{"compound": "Ge(100)-(2×1), with one I on each dimer atom", "system": "etch step (*Ge)2(*GeI)GeI + HCl(g) → (*Ge)2GeICl + *GeHI (HCl breaking the Ge-Ge dimer bond), 1.28 nm² cell", "method": "r2SCAN+rVV10", "remark": "this method missed its lab check on barriers", "activation barrier (from the adsorbed state) [eV]": 2.23, "transition-state energy (relative to the separated reactants) [eV]": 2.03, "reverse barrier [eV]": 0.99}
{"compound": "CH₃CHC(a) → CH₂CHC(a) + H(a) on the Si-terminated (110) face of Mo₅Si₃", "method": "harmonic transition-state theory on rev-vdW-DF2", "remark": "this method missed its lab check on barriers", "log10 of the forward rate constant in s⁻¹ (200 °C)": 2.1, "log10 of the forward rate constant in s⁻¹ (300 °C)": 3.9, "log10 of the forward rate constant in s⁻¹ (400 °C)": 5.3, "log10 of the backward rate constant in s⁻¹ (300 °C, per site at unit coverages)": 3.6}
{"compound": "twofold-coordinated N with a dangling bond (bonded to two Si) near Si₃N₄/Al₀.₂₅Ga₀.₇₅N interfaces on polar Al₀.₂₅Ga₀.₇₅N faces", "system": "4.8 Å into the amorphous Si3N4 from interface 2, the N face, (000-1), of Al0.25Ga0.75N against Si3N4, total charge 0, reaction: N-H + H′2 → N-H′ + HH′", "method": "HISS", "remark": "one path at one site in one model; not checked against measurements", "energy of the initial state relative to the neutral passivated site alone and H2 in the gas [eV]": 0.57, "energy of the final state relative to the neutral passivated site alone and H2 in the gas [eV]": 0.57}
{"compound": "HfZrO4", "space_group": "Pc", "system": "Si on Hf's site next to Sr on Hf's site, polar orthorhombic phase, Hf and Zr in alternate (001) planes, charge -1, spin 1/2, about C1 symmetry, nucleus: O with 1 O at 2.07 Å, 1 Hf at 2.14 Å and 2 Zr at 2.15 to 2.27 Å, with the most spin", "method": "r2SCAN on HSE06 geometries", "remark": "this charge is never the stable one", "quadrupole coupling eQVzz/h of ¹⁷O [MHz]": -8.93, "net spin on the atom (in its Voronoi cell) [electrons]": 0.563}
{"compound": "substrate-free SnO₂ film (tetragonal rutile, P42/mnm) with (101) orientation and 2 layers of cations", "system": "without adsorbed species", "method": "one-shot HSE06 on r2SCAN+rVV10 orbitals and geometries", "remark": "not checked against measurements", "surface energy (mean of both faces) [J/m²]": 1.52, "energy relative to the bulk rutile (P42/mnm) phase [meV per cation]": 1289.2}
{"compound": "a-InGaZnO (In:Ga:Zn = 2:3:1)", "system": "O atom (bonded to 1 In and 2 Ga; 3.14 Å from the defect) at interstitial H (charge -1; as H on metal; nearest metals In at 1.9 Å, In at 2.0 Å, Ga at 3.0 Å, Ga at 3.2 Å and In at 3.4 Å)", "method": "LAK on r2SCAN geometries", "remark": "such values missed their lab check; a learned potential made the glass; the structure isn't a minimum in HSE06; usually not the lowest form at this charge", "quadrupole coupling C_Q of ¹⁷O [MHz]": 5.06}
{"compound": "YAG (Y3Al5O12)", "space_group": "Ia-3d", "system": "interstitial Ni", "method": "DFT-r2SCAN", "Bader charge of the Ni atom (defect charge +4) [e]": 1.44, "Bader charge of the Ni atom (defect charge +2) [e]": 1.15, "Bader charge of the Ni atom (defect charge +1) [e]": 0.61, "Bader charge of the Ni atom (defect charge 0) [e]": -0.01}
{"compound": "fourth transition state for breaking the Si-N bond of Si(NHSiH₃)₂(NH₂)-NHSiH₃ by HF in water, with Si(NHSiH₃)₂(NH₂)-NHSiH₃ as a cluster model of silicon nitride", "system": "3 further explicit waters, etchant at 1 mol/L, associative path; at this point: Si-N breaks", "method": "B3LYP-D4/C-PCM", "Si-N distance (bond to the leaving group) [Å]": 2.523, "magnitude of the imaginary frequency [cm-1]": 110}
{"compound": "rutile TiO2", "space_group": "P42/mnm", "system": "Al on Ti's site", "method": "DFT-HSE06", "remark": "not checked against measurements", "highest stable charge [e]": 1, "lowest stable charge [e]": -1}
{"compound": "Al(CH₃)₂–H bond-breaking step AlH(CH₃)₂* → Al(CH₃)₂* + H* on Al-terminated RuAl(100) with 6.5 CH₃ nm⁻² preadsorbed", "system": "periodic surface cell of 1.07 square nanometres", "method": "harmonic transition-state theory on rev-vdW-DF2", "remark": "this method missed its lab check on clean surfaces' barriers; the layer rearranges into a higher form than its reference, and a lower one may exist; an adsorbed state may be short-lived; the barrier may be too high, as the path starts above the reactants' lowest state", "log10 of the backward rate constant in s⁻¹ (300 °C, per site at unit coverages)": 4.9}
{"compound": "adsorbed Au monomer on compressively strained Ti(0001) (3%, biaxial)", "method": "transition-state theory on PBEsol", "remark": "not checked against measurements; the program warned about an electronic state; the clean slab's structure differs between functionals", "rate per path of hopping in the easiest direction (25 °C) [s⁻¹]": 4.2e+10}
{"compound": "F-substituted a-HfO₂ that started with 6.7 OH per nm², with 5.0 F per nm² replacing OH", "system": "recoil ejection of HfF from the surface, E_kick = 26.71 eV away from the surface along its normal, on HfF as a whole incl. bridging ligands, single run, 5 Hf-O and 1 F-Hf anchoring bonds, Hf 4.36 Å below the topmost atom, 1.19 nm² cell, 0 K, fragment tracked as kicked atoms with attached ligands, dissociated ones removed", "method": "r2SCAN molecular dynamics", "remark": "may be off, as the trajectory didn't conserve energy well; a learned potential made the glass", "magnetic moment within the departing fragment's atomic spheres (at 10.3 fs) [μB]": 0.00, "magnetic moment within the departing fragment's atomic spheres (at 20.8 fs) [μB]": 0.00, "magnetic moment within the departing fragment's atomic spheres (at 32.8 fs) [μB]": 0.00, "magnetic moment within the departing fragment's atomic spheres (at 44.8 fs) [μB]": 0.00, "magnetic moment within the departing fragment's atomic spheres (at 58.3 fs) [μB]": 0.00, "magnetic moment within the departing fragment's atomic spheres (at 76.3 fs) [μB]": 0.00}